{"formula": "otherwise H-covered Si(110)", "case": "band of the Si-H stretch of SiH bonded to Si (one mode per cell) at the reacting site after the step SiH3* → SiH* + H2(g) (at two bonded surface atoms (Si-SiH3 and Si-H)), 1.3 nm² cell", "xc": "PBEsol", "remark": "not checked against measurements; the product may have lower forms", "IR intensity per cell from the dynamic dipole normal to the surface [km/mol]": 5.8}
{"formula": "α-cristobalite SiO2(101) with 4.9 single silanols per nm²", "case": "band of the O-H stretch of hydrogen-bonded OH bonded to Si (2 modes per cell) at the reacting site before the step Hf-O-H* + SiCl4 → Hf-O-SiCl3* + HCl (earlier: HfCl4 binds at O-H and loses Cl as HCl, then H2O replaces the grafted group's Cl with OH, releasing HCl (three times)), 1.6 nm² cell", "xc": "r²SCAN+rVV10", "remark": "not checked against measurements", "IR intensity per cell from the dynamic dipole normal to the surface [km/mol]": 440}
{"formula": "Ge(110) covered with hydrogen except at the reacting site", "case": "band of the antisymmetric deformation of SiH3 bonded to Si (2 modes per cell) at the reacting site after the step Si2H6(g) → Si2H5* + H* (at two bonded surface atoms (bare Ge and bare Ge)), 1.4 nm² supercell", "xc": "PBEsol", "remark": "not checked against measurements; the product may have lower forms", "IR intensity per cell from the dynamic dipole normal to the surface [km/mol]": 41}
{"formula": "(0001)-oriented β-Si3N4 with 6.0 NH2 and 6.0 NH surface species per nm²", "case": "band of the bend of NH bonded to two Si (mixed with the Si-N stretch of NH2 bonded to Hf and Si; the 3rd highest in wavenumber of 4 such; one mode per cell) at the reacting site before the step N-HfCl3* + NH3 → N-HfCl2(NH2)* + HCl (earlier: HfCl4 binds at N-H and loses Cl as HCl), 1.5 nm² supercell", "xc": "rev-vdW-DF2", "remark": "not checked against measurements; less sure, as it couples to atoms that were held", "IR intensity per cell from the dynamic dipole normal to the surface [km/mol]": 0.0}